DFT results

| crystal | space group | case | method | remark | result |
|---|---|---|---|---|---|
| La3GaAl3 | P-1 | Ba substituting for La (14-fold site), 1 in 12 | HSE | doubtful: the cells may differ in a second way, such as a distortion that only some of them made, so their differences needn't come from the stated change | N(E) within ~0.4 eV of EF 0.618 states/eV per atom |
| Cu2NiO4 | No. 70 | - | GGA-PBEsol | - | N(E) within ~0.4 eV of EF 0.566 states/eV per atom; spin polarization ratio near the Fermi energy -24.31 %; highest spin magnetic moment among all atomic sites 1.337 Bohr magnetons |
| ZrTiTe4 | P2/m | - | r²SCAN | - | N(E) within ~0.4 eV of EF 0.382 states/eV per atom |
| Ir5CrTi6 | No. 65 | - | GGA-PBEsol | - | N(E) within ~0.4 eV of EF 0.812 states/eV per atom |